According to DFT-PBEsol, rhombohedral Al2B3N5 (R3m) (-1.5% axial strain in the [0001] direction) has a mean transverse strain ε_trans of 0.225 %. At the DFT (r2SCAN) level, rhombohedral HfNbCN (R3m) (+1.5% axial strain in the [1-100] direction) shows a mean transverse strain ε_trans of -0.358 %. According to DFT-PBEsol, TiMoSeS (P3m1) (+1.5% uniaxial strain along [11-20]) has a mean transverse strain ε_trans of -0.419 %. According to DFT-PBEsol, Mn2AuZn (P4/mmm) (+2% uniaxial strain along [110]) has a mean transverse strain ε_trans of -0.529 %. According to DFT-PBEsol, β-silicon nitride (+2% axial strain in the [0001] direction) has a mean transverse strain ε_trans of -0.379 %. At the DFT-PBEsol level, tetragonal HZO (HfZrO4) (P-4m2) (+0.8% axial strain in the [001] direction) shows a mean transverse strain ε_trans of -0.086 %. According to DFT-PBEsol, hexagonal Ge3Si3N8 (P-6) (+1% axial strain in the [0001] direction) has a mean transverse strain ε_trans of -0.196 %. At the DFT-PBE level, CoCuSn2 (P-6m2) (-2% uniaxial strain along [11-20]) shows a mean transverse strain ε_trans of 0.806 %. At the DFT-PBEsol level, CaMg2Bi2 (P-3m1) (+0.5% uniaxial strain along [1-100]) shows a mean transverse strain ε_trans of -0.133 %. At the DFT-PBEsol level, 2H-gallium phosphide (+1.6% axial strain in the [11-20] direction) shows a mean transverse strain ε_trans of -0.349 %. According to DFT-PBEsol, Mn3CuAs2 (P4mm) (+1.2% uniaxial strain along [110]) has a mean transverse strain ε_trans of -0.310 %. At the DFT-PBE level, LaYO3 (P3m1) (+1.2% uniaxial strain along [1-100]) shows a mean transverse strain ε_trans of -0.526 %. According to DFT-PBE, BaSrCaMgSi2O8 (P3m1) (-3% uniaxial strain along [0001]) has a mean transverse strain ε_trans of 0.652 %. At the PBE+D3(BJ) level, InGaS2 (P-6m2) (-0.75% uniaxial strain along [1-100]) shows a mean transverse strain ε_trans of 0.186 %. At the DFT-PBEsol level, D022 NbAl3 (I4/mmm) (+2.4% uniaxial strain along [001]) shows a mean transverse strain ε_trans of -0.298 %. At the DFT (r2SCAN) level, TiTaWCo9 (P3m1) (-2.4% uniaxial strain along [0001]) shows a mean transverse strain ε_trans of 0.541 %.